When BeCd3Te4 [P-43m] is calculated with Meep, on r2SCAN+rVV10 with the gap of HSE06, the flat-lens zone efficiency at λ = 633 nm is 77.8 %.
When Al4CdSb4S [Cm] (gap: own, wavelength: 633, pitch: 285, height: 316) is calculated with Meep, on r2SCAN+rVV10, the flat-lens zone efficiency at λ = 633 nm is 36.4 %.